First-principles data

[SevenNet-l3i5 (machine-learned potential)] YNiHgGe2 [I-4m2] (remark: without LO-TO splitting): ω_max(Γ) = 238 1/cm
[SevenNet-0 (machine-learned potential)] TaRu5Si4 [P4/mmm, no. 123], biaxial ε∥ = +0.75%, (110) plane: strain-induced change in total energy = 1.275 meV/atom, mean biaxial stress (tension positive) = 2.007 GPa
[r²SCAN] Cs2ZnF5 [P4/mmm, no. 123] (remark: doubtful: the average over energy may be far from the value at the Fermi level itself, and can even change the other way): density of electronic states g(E) within roughly 0.2 eV on either side of the Fermi level = 0.866 states/eV per atom
[PET-OMAD-S+D3(BJ) (machine-learned potential)] Rb3K2AgBi2 [R-3m]: heat of formation = -0.36 eV/atom
[r²SCAN] silver bismuthate [C2/m, no. 12]: Γ-point frequency of the computational cell's topmost phonon branch = 535.3 1/cm
[HSE] IrNiIn4 [P4/mmm, no. 123]: mean atomic volume = 20.5 Å3/atom
[HSE] BaMn2Bi2 [I4/mmm, no. 139], external pressure of 1.5 GPa: total magnetic moment per atom = 0.00 μB/atom
[PET-OMat-S (machine-learned potential)] TaIrCo4 [F-43m, no. 216]: B0 = 196 GPa
[PET-OMat-S (machine-learned potential)] TiRh4Al3 [P4/mmm, no. 123]: B0 = 189 GPa
[HSE] LiCa2AgBr6 [R3], +4.5% uniaxial strain along [1-100], other dimensions held: ⟨dNN⟩ = 2.796 Å, minimum first-shell distance around Br = 2.685 Å, maximum distance from Br to its first-shell neighbors = 3.271 Å
[r²SCAN] GaAl2N3 [P3m1, no. 156], uniaxially strained by -3% along [0001]: strain-induced change in total energy = 13.29 meV/atom, uniaxial stress (tension positive) = -13.00 GPa
[r2SCAN+rVV10] SrZnIn2Sn [I4mm]: density of electronic states g(E) within roughly 0.2 eV on either side of the Fermi level = 0.238 states/eV per atom